Relaxed structures from a DFT study of these cases:
- O on N's site with added H near the interface of Si3N4 on the polar faces of GaN
- O on N's site near the interface of Si3N4 on the polar faces of GaN

They can include metastable forms and reference structures, such as a clean host or a free molecule. Learned potentials proposed many of the starting structures, and made any amorphous part.

A periodic cell (Ga75H22N145OSi50, charge +1, net moment 1 μB), relaxed in r2SCAN:
293
Lattice="11.4786 0 0 -0.4415 11.4701 0 -0.2932 -0.2245 23.9293" pbc="T T T"
H 7.243 10.283 0.027
N 10.158 1.231 0.443
N 0.027 6.628 0.538
N 9.184 4.403 0.682
N 1.683 0.434 0.844
N 6.995 1.967 0.796
N 3.838 2.716 0.834
N 0.761 3.566 0.833
N 6.135 4.978 0.754
N 2.164 8.859 0.818
N 10.536 9.635 0.779
N 4.303 11.099 0.775
N 3.054 5.775 0.872
N 8.299 7.358 0.931
N 5.265 8.081 0.89
N 7.415 10.4 1.016
Ga 8.741 2.499 1.239
Ga 1.775 7.031 1.339
Ga 10.133 7.839 1.337
Ga 9.231 10.974 1.306
Ga 6.529 0.276 1.433
Ga 3.371 0.906 1.443
Ga 0.399 1.68 1.351
Ga 5.69 3.171 1.394
Ga 10.949 4.874 1.41
Ga 7.848 5.558 1.448
Ga 4.758 6.255 1.375
Ga 0.837 10.184 1.375
Ga 2.578 4.08 1.454
Ga 3.913 9.348 1.461
Ga 6.998 8.614 1.562
N 0.354 1.741 3.333
N 8.797 2.504 3.264
N 10.966 4.83 3.334
N 1.67 7.087 3.325
N 10.096 7.849 3.307
N 9.216 10.935 3.294
N 6.536 0.201 3.394
N 3.47 0.954 3.4
N 5.654 3.257 3.362
N 2.567 4.003 3.403
N 7.879 5.547 3.374
N 4.83 6.297 3.363
N 3.911 9.393 3.391
N 0.812 10.122 3.356
N 6.982 8.608 3.485
Ga 7.017 1.999 3.946
Ga 1.679 0.452 3.978
Ga 10.09 1.237 3.983
Ga 3.9 2.738 4.019
Ga 0.799 3.508 3.989
Ga 9.214 4.263 3.974
Ga 6.115 5.017 4.002
Ga 3.015 5.807 3.954
Ga -0.064 6.599 4.004
Ga 8.35 7.328 4.006
Ga 5.2 8.077 3.979
Ga 2.114 8.859 4.003
Ga 10.527 9.647 3.967
Ga 7.454 10.435 3.995
Ga 4.348 11.179 4.038
H 3.484 7.566 4.854
N 10.091 1.224 5.95
N 7.008 1.99 5.923
N 0.805 3.509 5.948
N 9.213 4.276 5.928
N 10.523 9.646 5.931
N 1.687 0.458 5.955
N 3.905 2.74 5.972
N 6.117 5.044 5.95
N 3.017 5.794 5.954
N -0.068 6.581 5.955
N 8.339 7.341 5.952
O 5.268 8.109 6.018
N 2.121 8.88 5.976
N 7.449 10.418 5.951
N 4.352 11.151 5.987
Ga 6.563 0.219 6.604
Ga 3.441 0.969 6.62
Ga 0.376 1.732 6.623
Ga 8.764 2.494 6.586
Ga 5.675 3.236 6.591
Ga 2.565 3.997 6.607
Ga 10.978 4.785 6.591
Ga 7.892 5.547 6.568
Ga 4.767 6.218 6.627
Ga 1.697 7.08 6.606
Ga 10.112 7.877 6.603
Ga 7.093 8.652 6.603
Ga 3.838 9.429 6.64
Ga 0.788 10.166 6.628
Ga 9.222 10.921 6.611
N 8.759 2.496 8.535
N 5.667 3.24 8.538
N 10.993 4.79 8.539
N 7.88 5.565 8.499
N 4.791 6.295 8.538
N 1.716 7.087 8.537
N 10.108 7.904 8.547
N 6.994 8.627 8.514
N 3.898 9.351 8.543
N 6.547 0.195 8.558
N 3.447 0.963 8.571
N 0.389 1.727 8.593
N 2.578 4.016 8.559
N 0.816 10.148 8.592
N 9.213 10.908 8.567
Ga 9.208 4.298 9.133
Ga -0.058 6.597 9.146
Ga 8.34 7.348 9.131
Ga 10.086 1.228 9.2
Ga 6.995 1.982 9.193
Ga 3.899 2.747 9.223
Ga 0.831 3.511 9.249
Ga 6.136 5.012 9.168
Ga 3.006 5.796 9.208
Ga 5.237 8.083 9.152
Ga 2.127 8.857 9.233
Ga 7.446 10.406 9.2
Ga 4.322 11.148 9.187
Ga 1.706 0.443 9.289
Ga 10.544 9.68 9.295
N 8.344 7.377 11.036
N 10.062 1.241 11.135
N 9.198 4.341 11.051
N 6.141 4.984 11.108
N 3.007 5.8 11.143
N -0.059 6.633 11.059
N 5.246 8.046 11.074
N 4.278 11.09 11.112
N 6.993 1.961 11.154
N 3.897 2.753 11.171
N 0.828 3.525 11.239
N 2.149 8.831 11.179
N 7.429 10.394 11.157
N 1.715 0.425 11.261
N 10.553 9.742 11.318
Ga 6.476 0.157 11.722
Ga 8.775 2.564 11.702
Ga 10.961 4.866 11.661
Ga 7.872 5.622 11.723
Ga 4.797 6.25 11.713
Ga 10.093 7.897 11.738
Ga 7 8.587 11.71
Ga 5.667 3.214 11.784
Ga 1.675 7.048 11.822
Ga 3.933 9.282 11.763
Ga 3.484 0.961 11.871
Ga 0.351 1.708 11.857
Ga 2.605 4.048 11.93
Ga 9.127 11.001 11.881
Ga 0.93 10.103 12.018
H 3.727 1.104 13.443
H 0.21 1.51 13.391
N 6.105 -0.004 13.549
N 8.947 2.948 13.55
N 10.795 5.197 13.587
N 8.083 5.773 13.634
N 5.016 6.099 13.601
N 9.999 7.817 13.631
N 6.985 8.278 13.592
N 1.404 7.122 13.739
N 4.062 8.679 13.742
N 2.955 4.272 13.798
N 9.031 -0.015 13.929
N 5.583 3.128 13.865
H -0.014 4.531 14.009
N 1.568 9.809 13.955
H 6.556 3.38 14.086
Si 9.151 4.569 14.086
H 4.265 9.614 14.13
Si 8.403 7.416 14.153
Si 5.498 7.606 14.199
Si -0.216 6.833 14.269
Si 4.559 4.644 14.359
H 0.451 2.652 14.454
Si 2.385 8.33 14.484
H 9.329 10.959 14.483
Si 5.612 1.326 14.588
Si 6.965 11.164 14.619
Si 8.842 1.709 14.712
N 0.553 3.396 15.149
N 7.266 1.365 15.282
Si 2.177 3.9 15.268
Si 0.896 10.592 15.251
N 1.523 0.799 15.502
N 10.671 10.637 15.675
N 3.372 2.732 15.845
N 9.205 4.321 15.751
N 4.661 0.452 15.903
N 10.102 1.83 15.907
N 5.696 7.641 15.907
N 8.471 7.853 15.857
N 6.592 10.164 15.926
N -0.385 6.783 16.015
N 4.714 4.826 16.087
Si 10.617 3.454 16.175
N 2.807 8.035 16.168
Si -0.099 0.797 16.281
Si 3.023 1.17 16.277
H 9.042 5.108 16.365
N 1.956 5.25 16.395
Si 7.041 8.579 16.445
Si 9.807 7.578 16.9
Si 4.377 7.92 16.902
N 1.29 10.019 16.892
Si 5.274 10.855 16.919
Si 4.541 3.334 16.982
H 6.43 2.057 17.069
Si 3.45 5.387 17.202
Si 0.504 5.745 17.154
Si -0.363 10.189 17.296
N 4.25 9.57 17.53
N 11.078 4.202 17.614
Si 2.512 9.162 17.603
N 5.699 2.353 17.721
H 6.811 6.037 17.838
N 2.594 1.343 17.925
N 10.305 8.908 17.941
N -0.142 0.307 18.002
N 9.398 6.427 18.089
N 4.066 6.691 18.102
N 6.858 0.11 18.172
N 3.498 3.994 18.197
N 7.088 8.758 18.155
H 2.046 0.602 18.335
H 8.747 2.13 18.645
N 0.607 6.74 18.59
Si 7.927 5.982 18.794
Si 2.67 2.723 18.932
Si 7.375 10.351 18.882
N 9.645 2.196 19.12
Si 10.064 3.878 19.052
Si 5.918 1.264 19.15
N 8.357 4.416 19.334
N 2.11 8.844 19.337
Si 10.364 0.676 19.416
Si 10.567 6.504 19.373
N 8.981 10.663 19.506
Si 10.113 9.288 19.645
Si 6.503 8.116 19.72
Si 4.278 6.269 19.825
Si 1.608 7.261 19.941
N 4.98 -0.075 19.953
N 1.297 3.019 19.963
N 3.809 2.294 20.12
N 10.929 4.97 20.078
N 5.431 4.894 20.169
N 7.499 6.851 20.249
N 2.567 5.852 20.274
N 9.9 7.763 20.32
N 4.896 7.915 20.275
N 6.642 9.745 20.32
N 6.4 2.463 20.37
Si 7.117 4.026 20.431
N 2.143 0.312 20.508
Si 1.127 4.647 20.61
N -0.026 9.88 20.601
Si 1.718 10.057 20.583
Si 3.776 0.734 20.791
Si 4.896 3.36 20.751
Si 4.782 9.726 20.803
N 10.99 0.929 21.135
Si 1.131 1.591 21.051
H -0.387 10.694 21.117
Si 8.693 7.365 21.47
H 0.166 8.228 21.521
N 0.706 7.363 21.564
N 3.139 9.869 21.68
Si 7.262 10.086 21.917
N 8.365 0.277 22.147
N 7.366 4.293 22.171
N 0.776 4.825 22.322
N 8.203 8.736 22.331
N 4.517 3.634 22.411
N 9.545 6.021 22.364
N 5.532 10.139 22.409
H 7.561 0.822 22.483
N 4.079 0.936 22.47
Si 9.804 1.253 22.489
N 1.674 2.294 22.537
N 10.121 3.028 22.52
H 5.498 6.12 22.563
Si -0.165 6.232 22.638
Si 8.97 4.391 22.83
Si 5.791 4.718 22.928
Si 4.052 10.826 22.949
Si 3.427 2.403 23.038
Si 0.38 3.347 23.037
H 1.924 8.638 23.724
H 10.17 9.394 23.686
H 7.948 7.301 23.849
H 5.026 7.922 23.8

A periodic cell (Ga75H22N145OSi50, charge +2), relaxed in r2SCAN:
293
Lattice="11.4786 0 0 -0.4415 11.4701 0 -0.2932 -0.2245 23.9293" pbc="T T T"
H 7.222 10.309 0.021
N 10.155 1.238 0.44
N 0.026 6.631 0.538
N 9.182 4.407 0.683
N 1.681 0.449 0.841
N 6.99 1.976 0.802
N 3.835 2.72 0.833
N 0.757 3.572 0.832
N 6.127 4.989 0.76
N 2.163 8.863 0.82
N 10.523 9.637 0.759
N 4.301 11.101 0.776
N 3.057 5.777 0.89
N 8.3 7.358 0.925
N 5.267 8.081 0.894
N 7.41 10.41 1.01
Ga 8.74 2.505 1.228
Ga 0.391 1.692 1.34
Ga 1.771 7.027 1.326
Ga 10.132 7.839 1.322
Ga 0.821 10.197 1.32
Ga 9.224 10.984 1.289
Ga 6.524 0.284 1.427
Ga 3.373 0.911 1.43
Ga 5.685 3.18 1.388
Ga 2.573 4.077 1.447
Ga 10.945 4.878 1.404
Ga 7.844 5.559 1.442
Ga 4.757 6.26 1.391
Ga 3.922 9.351 1.449
Ga 7.006 8.622 1.54
N 0.349 1.748 3.33
N 8.794 2.507 3.261
N 10.962 4.836 3.333
N 1.678 7.096 3.334
N 10.098 7.85 3.3
N 0.783 10.148 3.326
N 9.212 10.941 3.286
N 6.529 0.204 3.392
N 3.47 0.952 3.395
N 5.648 3.268 3.361
N 2.562 4.002 3.402
N 7.869 5.552 3.372
N 4.806 6.325 3.401
N 3.906 9.372 3.399
N 6.996 8.618 3.469
Ga 1.676 0.467 3.949
Ga 7.013 2.007 3.936
Ga 3.005 5.8 3.944
Ga 2.081 8.896 3.859
Ga 10.51 9.648 3.942
Ga 10.085 1.242 3.974
Ga 3.899 2.74 4.011
Ga 0.793 3.513 3.982
Ga 9.206 4.266 3.966
Ga 6.104 5.027 4.004
Ga -0.066 6.601 3.995
Ga 8.351 7.327 3.995
Ga 5.231 8.091 3.958
Ga 7.453 10.445 3.982
Ga 4.346 11.177 4.027
H 2.935 8.007 5.539
N 1.704 0.434 5.941
N 10.095 1.216 5.945
N 7.011 1.995 5.916
N 0.809 3.505 5.944
N 9.204 4.27 5.922
N 3.009 5.819 5.938
N 8.329 7.339 5.943
N 2.293 8.735 5.889
N 10.535 9.627 5.918
N 7.448 10.413 5.943
N 3.904 2.744 5.967
N 6.11 5.045 5.951
N -0.096 6.565 5.952
O 5.225 8.112 5.982
N 4.365 11.177 5.98
Ga 6.58 0.235 6.604
Ga 3.451 0.981 6.625
Ga 0.375 1.735 6.621
Ga 8.764 2.49 6.584
Ga 5.677 3.236 6.592
Ga 2.572 4.001 6.6
Ga 10.957 4.76 6.594
Ga 7.885 5.542 6.569
Ga 4.761 6.211 6.631
Ga 10.093 7.862 6.609
Ga 7.086 8.647 6.595
Ga 9.211 10.919 6.609
Ga 1.622 6.965 6.677
Ga 3.927 9.491 6.69
Ga 0.705 10.233 6.659
N 8.762 2.49 8.531
N 5.667 3.236 8.536
N 10.991 4.781 8.538
N 7.878 5.56 8.496
N 4.786 6.294 8.538
N 10.105 7.897 8.547
N 6.987 8.623 8.504
N 6.551 0.193 8.555
N 3.45 0.959 8.569
N 0.394 1.715 8.584
N 2.578 4.015 8.551
N 1.705 7.075 8.565
N 3.903 9.355 8.563
N 0.828 10.127 8.57
N 9.219 10.898 8.56
Ga 9.204 4.291 9.139
Ga 8.332 7.342 9.134
Ga 10.087 1.222 9.203
Ga 6.998 1.982 9.199
Ga 3.901 2.748 9.229
Ga 6.136 5.007 9.174
Ga 3.012 5.782 9.228
Ga -0.078 6.583 9.172
Ga 5.243 8.073 9.168
Ga 2.136 8.845 9.247
Ga 7.446 10.402 9.204
Ga 4.33 11.159 9.211
Ga 1.714 0.443 9.293
Ga 0.833 3.505 9.253
Ga 10.538 9.667 9.306
N 8.342 7.374 11.035
N 10.063 1.236 11.133
N 9.198 4.337 11.052
N 6.14 4.98 11.11
N -0.062 6.626 11.071
N 5.246 8.042 11.08
N 4.279 11.089 11.123
N 1.713 0.413 11.249
N 6.994 1.959 11.154
N 3.896 2.748 11.171
N 0.83 3.518 11.238
N 3.008 5.795 11.152
N 2.151 8.826 11.179
N 7.43 10.391 11.156
N 10.556 9.736 11.313
Ga 6.479 0.158 11.733
Ga 8.776 2.561 11.707
Ga 10.96 4.855 11.675
Ga 7.871 5.618 11.73
Ga 4.799 6.245 11.725
Ga 10.09 7.891 11.748
Ga 7.001 8.585 11.719
Ga 5.666 3.209 11.793
Ga 1.675 7.042 11.833
Ga 3.935 9.28 11.777
Ga 3.478 0.957 11.881
Ga 0.351 1.7 11.857
Ga 2.605 4.041 11.942
Ga 9.127 10.999 11.891
Ga 0.932 10.096 12.029
H 3.677 1.09 13.446
H 0.222 1.494 13.39
N 6.109 0.005 13.557
N 8.952 2.946 13.551
N 10.797 5.194 13.593
N 8.085 5.771 13.636
N 5.02 6.097 13.607
N 10 7.817 13.634
N 6.987 8.277 13.595
N 1.405 7.121 13.742
N 4.064 8.68 13.744
N 2.958 4.272 13.802
N 9.038 -0.019 13.928
N 5.587 3.126 13.87
H -0.013 4.53 14.022
N 1.567 9.808 13.953
H 6.56 3.381 14.086
Si 9.153 4.567 14.092
H 4.266 9.613 14.139
Si 8.404 7.416 14.16
Si 5.501 7.605 14.206
Si -0.215 6.832 14.275
Si 4.562 4.644 14.367
H 0.458 2.649 14.463
Si 2.386 8.329 14.49
H 9.337 10.957 14.486
Si 5.632 1.331 14.609
Si 6.972 11.162 14.624
Si 8.852 1.709 14.716
N 0.557 3.398 15.151
N 7.28 1.364 15.292
Si 2.181 3.9 15.274
Si 0.899 10.594 15.251
N 1.529 0.801 15.503
N 10.674 10.64 15.673
N 3.378 2.735 15.849
N 9.206 4.318 15.755
N 4.67 0.458 15.907
N 10.11 1.83 15.908
N 5.698 7.643 15.911
N 8.472 7.852 15.86
N 6.596 10.164 15.929
N -0.383 6.783 16.019
N 4.718 4.829 16.093
Si 10.621 3.454 16.181
N 2.81 8.037 16.17
Si -0.092 0.798 16.284
Si 3.028 1.173 16.28
H 9.039 5.103 16.372
N 1.959 5.252 16.398
Si 7.044 8.58 16.45
Si 9.809 7.578 16.903
Si 4.38 7.922 16.907
N 1.292 10.019 16.89
Si 5.279 10.857 16.925
Si 4.546 3.337 16.989
H 6.441 2.066 17.081
Si 3.452 5.389 17.206
Si 0.507 5.746 17.158
Si -0.361 10.188 17.296
N 4.252 9.572 17.532
N 11.081 4.204 17.619
Si 2.514 9.165 17.605
N 5.704 2.358 17.729
H 6.811 6.038 17.843
N 2.598 1.345 17.927
N 10.306 8.908 17.942
N -0.138 0.307 18.003
N 9.399 6.427 18.091
N 4.067 6.693 18.106
N 6.86 0.112 18.176
N 3.501 3.997 18.202
N 7.09 8.759 18.159
H 2.048 0.605 18.337
H 8.749 2.133 18.644
N 0.609 6.742 18.592
Si 7.929 5.984 18.798
Si 2.672 2.726 18.934
Si 7.378 10.352 18.884
N 9.646 2.198 19.119
Si 10.066 3.879 19.056
Si 5.923 1.265 19.156
N 8.359 4.419 19.342
N 2.111 8.847 19.339
Si 10.365 0.677 19.412
Si 10.568 6.506 19.374
N 8.984 10.664 19.507
Si 10.116 9.29 19.646
Si 6.504 8.117 19.722
Si 4.279 6.272 19.828
Si 1.61 7.265 19.941
N 4.983 -0.073 19.958
N 1.297 3.022 19.964
N 3.808 2.299 20.127
N 10.931 4.973 20.083
N 5.432 4.898 20.176
N 2.568 5.855 20.277
N 7.5 6.854 20.254
N 9.903 7.765 20.322
N 4.897 7.918 20.278
N 6.644 9.746 20.323
N 6.401 2.465 20.378
Si 7.116 4.03 20.434
N 2.145 0.314 20.51
Si 1.131 4.651 20.608
N -0.025 9.883 20.606
Si 1.719 10.059 20.585
Si 3.777 0.737 20.792
Si 4.897 3.363 20.754
Si 4.785 9.726 20.804
Si 1.132 1.594 21.049
N 10.99 0.934 21.133
H -0.386 10.696 21.119
Si 8.694 7.37 21.469
H 0.168 8.234 21.523
N 0.709 7.369 21.568
N 3.14 9.87 21.684
Si 7.265 10.088 21.917
N 8.365 0.282 22.144
N 7.362 4.3 22.178
N 0.78 4.83 22.324
N 8.209 8.74 22.337
H 7.555 0.834 22.449
N 4.515 3.639 22.416
N 9.545 6.025 22.367
N 5.535 10.14 22.415
N 4.078 0.939 22.474
Si 9.803 1.26 22.476
N 1.672 2.297 22.539
N 10.118 3.034 22.52
H 5.492 6.132 22.569
Si -0.165 6.235 22.63
Si 8.968 4.397 22.827
Si 5.785 4.729 22.927
Si 4.053 10.828 22.945
Si 3.425 2.408 23.033
Si 0.378 3.352 23.031
H 1.934 8.632 23.725
H 10.129 9.386 23.668
H 7.952 7.295 23.841
H 5.022 7.908 23.802

A periodic cell (Ga75H22N145OSi50, charge +1, net moment 1 μB), relaxed in r2SCAN:
293
Lattice="11.4786 0 0 -0.4415 11.4701 0 -0.2932 -0.2245 23.9293" pbc="T T T"
H 7.243 10.36 0.005
N 10.167 1.23 0.437
N 0.043 6.624 0.538
N 9.192 4.394 0.678
N 1.689 0.431 0.837
N 6.999 1.957 0.793
N 3.842 2.71 0.833
N 0.766 3.562 0.829
N 6.144 4.968 0.751
N 2.177 8.857 0.834
N 10.546 9.633 0.773
N 4.306 11.085 0.784
N 3.055 5.77 0.854
N 8.326 7.338 0.907
N 5.273 8.073 0.893
N 7.427 10.416 0.996
Ga 8.745 2.492 1.236
Ga 0.406 1.678 1.346
Ga 10.154 7.834 1.329
Ga 9.244 10.976 1.299
Ga 6.528 0.271 1.442
Ga 3.374 0.9 1.445
Ga 5.696 3.16 1.391
Ga 2.583 4.077 1.449
Ga 10.957 4.871 1.407
Ga 7.856 5.547 1.445
Ga 4.76 6.234 1.362
Ga 1.789 7.028 1.351
Ga 0.845 10.184 1.376
Ga 7.037 8.617 1.491
Ga 3.922 9.339 1.489
N 0.358 1.741 3.329
N 8.799 2.496 3.261
N 10.976 4.831 3.331
N 4.828 6.271 3.346
N 1.71 7.092 3.346
N 10.13 7.843 3.295
N 9.226 10.934 3.285
N 6.531 0.181 3.4
N 3.474 0.94 3.4
N 5.659 3.237 3.356
N 2.574 3.999 3.397
N 7.886 5.538 3.369
N 7.048 8.604 3.413
N 3.936 9.339 3.441
N 0.823 10.124 3.355
Ga 7.02 1.98 3.949
Ga 5.288 8.033 3.856
Ga 1.679 0.453 3.981
Ga 10.095 1.234 3.979
Ga 3.903 2.73 4.015
Ga 0.806 3.507 3.985
Ga 9.224 4.254 3.97
Ga 6.124 4.993 3.997
Ga 3.03 5.801 3.953
Ga -0.034 6.595 4.005
Ga 8.388 7.316 3.987
Ga 2.118 8.862 4.023
Ga 10.535 9.645 3.96
Ga 7.464 10.424 3.976
Ga 4.343 11.161 4.06
O 5.627 7.715 5.796
N 10.086 1.222 5.946
N 7.017 1.95 5.924
N 0.81 3.517 5.944
N 9.23 4.259 5.923
N 6.158 4.952 5.943
N 3.042 5.83 5.929
N 8.424 7.304 5.934
N 10.492 9.652 5.924
N 7.432 10.395 5.937
N 1.668 0.475 5.959
N 3.896 2.778 5.969
N -0.029 6.574 5.954
N 2.039 8.912 5.971
N 4.302 11.244 6.002
H 4.879 8.425 6.164
Ga 6.542 0.192 6.61
Ga 3.403 1.034 6.633
Ga 0.363 1.747 6.625
Ga 8.761 2.486 6.584
Ga 5.688 3.186 6.593
Ga 2.56 4.036 6.596
Ga 10.985 4.79 6.588
Ga 7.911 5.527 6.557
Ga 4.798 6.09 6.622
Ga 1.728 7.104 6.604
Ga 10.159 7.866 6.599
Ga 7.214 8.618 6.596
Ga 0.735 10.191 6.631
Ga 9.202 10.927 6.605
Ga 3.67 9.583 6.719
N 8.749 2.501 8.534
N 5.66 3.24 8.541
N 10.988 4.798 8.537
N 7.877 5.567 8.49
N 4.789 6.299 8.522
N 1.713 7.105 8.539
N 10.104 7.911 8.546
N 6.983 8.625 8.493
N 6.53 0.197 8.565
N 3.424 0.992 8.584
N 0.374 1.74 8.595
N 2.57 4.038 8.552
N 3.838 9.407 8.617
N 0.788 10.167 8.598
N 9.193 10.914 8.563
Ga 9.204 4.301 9.13
Ga -0.06 6.603 9.145
Ga 8.334 7.346 9.128
Ga 5.206 8.107 9.12
Ga 10.074 1.233 9.201
Ga 6.989 1.984 9.197
Ga 3.887 2.771 9.23
Ga 0.826 3.523 9.248
Ga 6.136 5.015 9.167
Ga 3.001 5.814 9.208
Ga 7.427 10.407 9.197
Ga 4.301 11.189 9.22
Ga 1.688 0.458 9.3
Ga 2.084 8.872 9.265
Ga 10.522 9.689 9.298
N 9.192 4.345 11.049
N 8.336 7.382 11.032
N 10.053 1.245 11.135
N 6.136 4.991 11.106
N 3.002 5.811 11.143
N -0.065 6.639 11.058
N 5.234 8.057 11.053
N 4.266 11.113 11.139
N 6.986 1.967 11.157
N 3.889 2.767 11.176
N 0.823 3.533 11.239
N 2.127 8.839 11.201
N 7.417 10.398 11.155
N 1.705 0.434 11.273
N 10.54 9.749 11.321
Ga 6.47 0.165 11.731
Ga 8.768 2.57 11.703
Ga 10.954 4.872 11.659
Ga 7.867 5.626 11.722
Ga 4.793 6.261 11.707
Ga 10.086 7.902 11.738
Ga 6.987 8.59 11.703
Ga 5.661 3.221 11.786
Ga 1.667 7.053 11.83
Ga 3.922 9.291 11.757
Ga 3.471 0.978 11.889
Ga 0.339 1.718 11.86
Ga 2.598 4.06 11.933
Ga 9.115 11.006 11.883
Ga 0.915 10.112 12.033
H 0.194 1.522 13.395
H 3.72 1.127 13.459
N 6.102 0 13.557
N 8.943 2.952 13.55
N 10.791 5.199 13.586
N 8.079 5.776 13.632
N 5.012 6.103 13.597
N 9.995 7.819 13.63
N 6.98 8.281 13.587
N 1.4 7.122 13.744
N 4.058 8.681 13.739
N 2.953 4.277 13.799
N 9.027 -0.011 13.93
N 5.582 3.133 13.866
H -0.018 4.533 14.006
N 1.563 9.812 13.961
H 6.554 3.385 14.086
Si 9.148 4.573 14.085
H 4.261 9.617 14.126
Si 8.398 7.42 14.15
Si 5.494 7.61 14.196
Si -0.22 6.834 14.269
Si 4.558 4.649 14.358
H 0.451 2.655 14.453
Si 2.382 8.332 14.485
H 9.326 10.963 14.482
Si 5.609 1.33 14.593
Si 6.963 11.169 14.624
Si 8.839 1.714 14.714
N 0.553 3.4 15.147
N 7.264 1.37 15.287
Si 2.177 3.902 15.268
Si 0.893 10.595 15.256
N 1.52 0.802 15.504
N 9.204 4.325 15.75
N 10.668 10.639 15.677
N 3.371 2.733 15.845
N 4.659 0.453 15.906
N 10.101 1.833 15.907
N 5.693 7.643 15.904
N 8.468 7.853 15.855
N 6.591 10.166 15.928
N -0.387 6.784 16.015
N 4.713 4.827 16.087
Si 10.617 3.457 16.173
N 2.805 8.037 16.169
Si -0.102 0.799 16.283
Si 3.021 1.171 16.278
H 9.044 5.112 16.365
N 1.957 5.25 16.396
Si 7.039 8.58 16.444
Si 9.805 7.578 16.898
Si 4.376 7.92 16.902
N 1.288 10.022 16.896
Si 5.273 10.856 16.921
Si 4.542 3.334 16.981
H 6.433 2.059 17.071
Si 3.45 5.386 17.203
Si 0.504 5.746 17.153
Si -0.365 10.19 17.298
N 4.249 9.57 17.531
N 11.078 4.202 17.613
Si 2.511 9.162 17.604
N 5.699 2.353 17.721
H 6.811 6.035 17.837
N 2.595 1.342 17.926
N 10.303 8.907 17.94
N -0.143 0.308 18.003
N 9.399 6.426 18.086
N 4.067 6.69 18.101
N 6.858 0.109 18.173
N 3.5 3.993 18.198
N 7.088 8.756 18.155
H 2.046 0.602 18.337
H 8.747 2.129 18.648
N 0.609 6.74 18.588
Si 7.929 5.98 18.792
Si 2.675 2.72 18.934
Si 7.376 10.349 18.882
N 9.645 2.195 19.121
Si 10.066 3.875 19.05
Si 5.918 1.262 19.151
N 8.359 4.414 19.331
N 2.113 8.841 19.337
Si 10.364 0.674 19.416
Si 10.57 6.501 19.369
N 8.982 10.661 19.505
Si 10.115 9.286 19.645
Si 6.506 8.112 19.719
Si 4.28 6.266 19.824
Si 1.611 7.259 19.94
N 4.983 -0.079 19.955
N 1.3 3.016 19.962
N 3.814 2.288 20.122
N 10.932 4.968 20.076
N 5.434 4.891 20.169
N 7.503 6.849 20.248
N 2.569 5.849 20.271
N 9.905 7.76 20.318
N 4.899 7.911 20.275
N 6.644 9.741 20.319
N 6.404 2.46 20.369
Si 7.121 4.023 20.429
N 2.147 0.307 20.508
Si 1.13 4.644 20.607
N -0.024 9.878 20.6
Si 1.721 10.053 20.585
Si 3.78 0.728 20.795
Si 4.9 3.356 20.751
Si 4.785 9.722 20.804
Si 1.135 1.587 21.049
N 10.994 0.926 21.132
H -0.384 10.693 21.115
Si 8.7 7.362 21.466
H 0.17 8.225 21.522
N 0.712 7.362 21.563
N 3.141 9.863 21.682
Si 7.268 10.08 21.914
N 8.369 0.273 22.143
N 7.373 4.289 22.168
N 0.782 4.821 22.319
N 8.212 8.733 22.325
N 4.523 3.626 22.411
N 9.554 6.017 22.363
N 5.536 10.132 22.411
H 7.564 0.818 22.475
N 4.082 0.927 22.475
Si 9.809 1.251 22.486
N 1.68 2.29 22.535
N 10.127 3.025 22.514
H 5.503 6.113 22.565
Si -0.155 6.229 22.639
Si 8.978 4.386 22.827
Si 5.798 4.71 22.925
Si 3.432 2.396 23.038
Si 0.386 3.344 23.034
Si 4.055 10.815 22.955
H 1.948 8.637 23.741
H 10.183 9.394 23.68
H 7.994 7.247 23.822
H 5.001 7.919 23.801
